Simulation summary

| Compound | Space group | Case | Method | Remark | Result |
|---|---|---|---|---|---|
| initially bare Ru(0001), after adsorbing 11.9 F per nm² | - | removal of one surface atom as RuF4(g), 0.76 nm² cell | rev-vdW-DF2//r2SCAN+rVV10 | not checked against measurements; an upper bound | E$_{removal}$ (easiest site found, any ligands from the surface) 5.11 eV |
| atomic C coadsorbed with 4.0 preadsorbed CHC per nm² on Rh(111) | - | slab area 1.01 × 10⁻¹⁴ cm² per cell | rev-vdW-DF2 | this method missed its lab check on clean surfaces; the surface itself rearranges; the layer rearranges into a lower form than its reference | formation energy referenced to gas-phase CH$_4$ and H$_2$ 1.76 eV; ΔΔE_ads vs. clean surface (positive = weaker binding) 0.36 eV |
| layered hexagonal (held flat) GaN with Gd on 41.7% of the cation sites | - | stress-free, one quasi-random Ga28Gd20N48 cell | DFT (PBEsol) | not checked against measurements | a-axis length 3.653 Å; lattice constant c 4.847 Å |
| reaction [B(OH)$_4$]⁻ + H$_2$O$_2$ ⇌ [B(HO$_2$)(OH)$_3$]⁻ + H$_2$O in aqueous solution | - | ligand, in any protonation state: peroxide | ωB97M-V/SMD//B3LYP-D4 with no outer waters | not checked against measurements, and ωB97M-V/SMD's mean absolute error on binding constants is 8.1 log units | base-10 logarithm of the equilibrium constant at 25 °C 3.1; standard molar Gibbs energy of reaction at 25 °C -17.6 kJ mol⁻¹ |
| the aqueous equilibrium [Ni(C6H5O2)(H2O)4]⁺ ⇌ [Ni(C6H4O2)(H2O)4] + H⁺ | - | ligand, in any protonation state: catecholate | LC-ωPBE-D3(BJ)/SMD//B3LYP-D4 with no outer waters and a literature proton hydration energy | the same calculation in ωB97M-V/SMD missed its lab check; the method's mean absolute error on like measurements is 4.1 log units; a structure keeps a stray imaginary mode | negative base-10 logarithm of the acid dissociation constant at 25 °C 7.8 |
| intermetallic SrZn$_5$ | Pnma | r2SCAN-relaxed structure, b < c < a | r2SCAN + SOC + Boltzmann transport with a constant relaxation time | the same calculation in r2SCAN missed its lab check on Hall coefficients for a constant mean free path; a component's sign depends on the scattering that is assumed | normal Hall coefficient at 295 K (low field along a, negative for n-type conduction) 1.25 ×10⁻¹⁰ m³/C; ordinary low-field Hall coefficient R$_H$ for B ∥ b at 295 K (negative for electrons) -0.058 ×10⁻¹⁰ m³/C; normal Hall coefficient at 295 K in a weak magnetic field parallel to c (negative for n-type conduction) -0.729 ×10⁻¹⁰ m³/C; ordinary ⟨R$_H$⟩ (295 K, B → 0, orientation average) 0.156 ×10⁻¹⁰ m³/C |
| AlH(CH$_3$)Cl* → AlH(CH$_3$)* + Cl* on Al/Ir-terminated IrAl(110) | - | - | harmonic transition-state theory on optB88-vdW//rev-vdW-DF2 | the same calculation in rev-vdW-DF2 missed its lab check on barriers | log10 of the reaction probability per incident gas molecule at 300 °C 0.0 |
| a-TiO$_2$ slab with 4.1 surface OH per nm² | - | bis(cyclopentadienyl)dimethylhafnium adsorbed, in-plane cell area 1.46 nm², pressure of the gas 10 Pa | transition-state theory on rev-vdW-DF2//r2SCAN+rVV10 | not checked against measurements; one patch of a glass that a learned potential made | base-10 logarithm of the equilibrium fractional coverage of the intact adsorbate at 250 °C, without reactions -6.4 |
| amorphous SiOC (9 at.% C, no H, modeled as Si$_{42}$C$_{10}$O$_{64}$) | - | one Kr atom, at one cell's limiting aperture, a ring window of 9 Si and 9 O atoms, centered 2.46 Å from the closest atom of the undeformed glass, nearest contact Kr–O 2.66 Å | r2SCAN+rVV10 | the glass is a bond-switching model | jump length across the barrier 5.5 Å; net displacement of the most displaced host atom in the barrier-crossing event 0.1 Å; activation energy for that single hop out of the shallower well (coarser computational settings) 0.84 eV; energy barrier for that single jump from its lower-energy side at coarser settings 1.11 eV |
| zircon-type hafnium(IV) silicate | - | B$_{Si}$-H$_{i}$ associate, most stable geometry for each charge state | HSE06 hybrid DFT | not checked against measurements | (+/0) CTL above the VBM 0.61 eV; pressure coefficient of ε(+1/0) − E$_V$ 6 meV/GPa; pressure dependence of the (+1/0) level depth below E$_C$, d(E$_C$ − E$_T$)/dP 18 meV/GPa |
| amorphous HfO$_2$ surface with OH at an areal density of 6.7 nm⁻² | - | surface O atom (bonded to 3 Hf; 3.9 Å below the adsorbate-free surface's top heavy atom) beside reacted F2 (split into 2 × F (on Hf)), adsorbed at an areal density of 0.84/nm² | PBEsol ΔSCF on r2SCAN+rVV10 geometries | its lab check passed, but had no case like this; one small patch, and a learned potential made the glass; other products may be lower | O 1s BE (vs. E$_{vac}$ of the adsorbate-free surface, one-point calibration to experiment) 534.37 eV; binding energy offset of the oxygen 1s photoemission peak from the substrate's own peak -0.14 eV |
| Mo(110)-(2×1)-O (0.5 ML, threefold hollow sites) after adsorption of 7.2 F atoms/nm² | - | removal of one surface atom as Mo(g), periodic surface cell, 1.12 nm² in area | rev-vdW-DF2//r2SCAN+rVV10 | not checked against measurements; a rebuilt layer, which a real surface needn't reach; an upper bound | E$_{removal}$ (easiest site found, any ligands from the surface) 7.65 eV |
| otherwise H-covered Ge(110) | - | reaction GeCl4(g) → GeCl3* + Cl* (dissociative adsorption) at two bonded surface atoms (bare Ge and bare Ge), 1.36 nm² cell | r2SCAN+rVV10 | - | zero-point energy correction to the activation energy from the adsorbed state 0.00 eV; change in the transition-state energy on including ZPE, versus separated reactants 0.01 eV; zero-point energy correction to the adsorption energy before reaction 0.01 eV; difference in zero-point energy between the product and the separated reactants (product minus reactants) 0.03 eV |
| a-InGaO (In:Ga = 3:1) | - | In atom (with a share of the trapped electrons; neighbours O at 2.11, 2.12 and 2.13 Å; nearest metal Ga at 2.59 Å; 3.33 Å from the defect) at interstitial H (charge -1; as a hydroxyl; nearest metals Ga at 2.5 Å, In at 2.6 Å, In at 2.9 Å, Ga at 3.0 Å and In at 3.1 Å) | LAK ΔSCF on r2SCAN geometries | not checked against measurements; a learned potential made the glass; metals trap two of the electrons, and in HSE06 such forms are almost never as stable as charge +1; without the cell's charged background, about 0.2 eV higher per unit of positive charge | ΔE$_B$(In 3d) with respect to the pristine-film In average -0.33 eV |
| gaseous TiCl3Br | - | name: bromotrichlorotitanium | binary-encounter-Bethe (BEB) theory on Hartree-Fock orbitals with an ωB97M-V threshold | not checked against measurements; Hartree-Fock's electronic state may differ from DFT's | total cross section for ionization by electron impact at 12 eV 0.230 Å²; total cross section for ionization by electron impact at 15 eV 1.60 Å²; total cross section for ionization by electron impact at 20 eV 5.65 Å²; total cross section for ionization by electron impact at 30 eV 10.7 Å²; total cross section for ionization by electron impact at 50 eV 14.6 Å²; total cross section for ionization by electron impact at 70 eV 15.4 Å² |
| the gas-phase dissociation TiCp(OH)2⁺ → Ti(OH)2 + Cp⁺ | - | - | ωB97M-V//ωB97X-D3(BJ) | not checked against measurements | fragmentation energy at 0 K 5.46 eV |
| wurtzite AlN with Mg on 12.5% of the cation sites and Hf on 12.5% of the cation sites | - | stress-free, one quasi-random Al36Mg6Hf6N48 cell | r2SCAN meta-GGA | the same calculation in HSE06 missed its lab check | calculated VBM–CBM gap (counting any defect levels) 2.51 eV |
| reaction of H$_2$O$_2$ with VO(OH)$_2$–OVO(OH)$_2$ (model compound for V$_2$O$_5$) in water that cleaves the V–O linkage but not the reagent's O–O bond | - | explicit solvation by 3 further H2O, 1 mol dm⁻³ etchant, mechanism in which the metal first coordinates the new ligand | PBE0-D3(BJ)/SMD//B3LYP-D4 | this method missed its lab check; the change with temperature is unreliable; the metal has fewer neighbors than in many solids, so may react far more easily than its film; the metal may hold too few waters; ωB97M-V's barriers on metals are below measured ones; forms with a further bridge, which can be much lower, were left out | log10 of the reaction rate per bond in 1/s from the Eyring equation at 80 °C with 1 M etchant 3.3 |
| short-circuited Pt(111)/wurtzite GaN(0001)/Pt(111) capacitor | - | single-domain film of 8 cation layers, abrupt interfaces, fcc-Pt coherently strained to the film | r2SCAN+rVV10 | not checked against measurements | principal strain ε$_{min}$ of the electrode constrained to the film lattice (negative if compressive) -1.0 %; maximum principal strain of the electrode matched to the film (tensile positive) -1.0 % |
| the gas-phase dissociation GeCl → Ge + Cl | - | - | ωB97M-V//ωB97X-D3(BJ) | not checked against measurements; an atom's spin-orbit lowering may be too small | ΔE$_{diss}$(0 K) 4.07 eV |
| elementary step Al(CH$_3$)$_3$* + CuCl* → Al(CH$_3$)$_3$Cl* + Cu* on Al-terminated θ-CuAl$_2$(001) | - | - | rev-vdW-DF2 | this method missed its lab check | E$_{TS}$ − E$_{IS}$, with the reactants adsorbed separately as the initial state 0.39 eV |
| an O vacancy with added N near the interface of amorphous Al2O3 on amorphous InGa3Zn2O8 | - | 1.2 Å into the amorphous Al2O3 from interface 1 | HISS | one site in one model; the same calculation in HSE06 missed its lab check | defect level (+2/+1) above E$_V$ of a-InGa$_3$Zn$_2$O$_8$ 2.04 eV; defect level (+1/0) above E$_V$ of a-InGa$_3$Zn$_2$O$_8$ 2.26 eV; defect level (0/-1) above E$_V$ of a-InGa$_3$Zn$_2$O$_8$ 2.71 eV |
| P63mc GaN containing 2.7×10²¹ cm⁻³ of Ge_N substitutional defects (6.25% of N sites) | - | periodic neutral impurities, r2SCAN lattice of the undoped host, spin-orbit coupling neglected | TASK on r2SCAN geometries | not checked against measurements; the valence band edge is ill-defined | shift of the lowest majority-spin VBM-derived level upon doping -0.159 eV; spectral weight carried by the lowest level split from the top of the valence band, for majority spin 65 %; dopant-induced shift ΔE of the second-lowest sublevel of the majority-spin valence-band edge 2.009 eV; majority-spin spectral weight of the second-lowest level of the split valence band edge 20 % |
| a-InGaZnO$_4$ (low density, 5.53 g/cc) | - | O atom (bonded to 1 Ga and 3 Zn at 1.87 to 2.08 Å), no defects, quench #1 | HSE06 on r2SCAN geometries | such values missed their lab check; a learned potential made the glass | ¹⁷O quadrupolar coupling constant C_Q -1.36 MHz |
| ZrCuGeAs | P4/nmm | r2SCAN structure | DFT (PBEsol) | - | mean Fermi velocity v$_F$ 6.72 ×10⁵ m/s |
| reaction CHCHCHCCH* → CHCHCH* + CHC* on Si-terminated IrSi(011) (axes b < a < c) | - | - | RPBE//rev-vdW-DF2 | not checked against measurements | reaction energy at infinite separation of the adsorbed species 0.30 eV |
| unsupported 6-cation-layer (001) slab cleaved from ferroelectric o-Hf$_{0.5}$Zr$_{0.5}$O$_2$ (Pca21) | - | each surface loses 1 O per 26 Å² cell and gains 2 Cl per atom lost, polar direction c, Hf and Zr ordered in alternate layers, face polarities refer to the film as cut | r2SCAN+rVV10 | not checked against measurements; the film left that phase as it relaxed, and what it became depends on the search; the k-mesh can miss a band edge | ionization potential (IP) on the positive-polarization side 7.55 eV; ionisation energy at the polarisation's negative face 7.63 eV; χ (P⁺ surface) 4.27 eV; electron affinity χ of the negatively poled surface 4.34 eV; calculated VBM–CBM gap (counting any surface states) 3.28 eV |
| a-SiO$_2$ with 4.1 F/nm² | - | etch step (*O)2SiF2 + Cl(g) → (*O)SiClF2 + *O• (Cl• breaking the Si-O back bond, from the Si side; once the site has reacted with 1 HF), initial bond lengths at one Si site: Si–F 1.56 and 1.57 Å, Si–O 1.60 and 1.60 Å, cell area 1.45 nm² | RPBE//r2SCAN+rVV10 | r2SCAN+rVV10 missed its lab check on barriers; one patch of a glass that a learned potential made; one site of one small amorphous model; semilocal DFT tends to lower or remove radicals' barriers; the surface is metastable, as it has a lower form | E(TS) − E(adsorbed state) 1.05 eV; E$_b$,rev 0.00 eV; effective activation energy E$_a$,eff (largest uphill climb from any state to a later one) 1.29 eV |
| fluorite-type cobalt disilicide | - | migration of the Cu$_{Co}$–V$_{Co}$ pair, path: the lowest for long-range travel | RPBE | not checked against measurements | migration barrier 2.22 eV |
| amorphous multicomponent oxide with In, Ga and Zn cations in a mole ratio of 5:1:3 | - | Zn atom (bonded to 5 O at 1.98 to 2.35 Å), no defects, quench #1 | r2SCAN with semicore states | such values missed their lab check; a learned potential made the glass; the sign means little, as η is near 1 | ⁶⁷Zn quadrupole coupling constant (C_Q) 18.8 MHz |
| Ruddlesden-Popper-type Ca$_2$SnO$_4$ | - | stress-free, space group Pbca, the ideal Ruddlesden-Popper cell's axes a ≤ b, single domain at 0 K and fixed strain | DFT (PBEsol) | - | static ε$_r$ (E ∥ a) 14.0; static relative permittivity along the b axis 14.0; zero-frequency relative permittivity for E ∥ c 12.0 |
| wurtzite ZnO | P63mc | In on Zn's site next to a vacancy of O, charge +1, atom: O with 3 Zn at 1.99 to 2.00 Å and 1 In at 2.13 Å, 2.1 Å from the defect | r2SCAN ΔSCF | such values missed their lab check | O 1s core-electron binding energy shift (ΔCEBE) relative to the pristine lattice 0.42 eV; initial-state contribution to the O 1s core-level shift relative to the perfect crystal 0.58 eV; final-state contribution to the O 1s core-level shift relative to the perfect crystal -0.16 eV |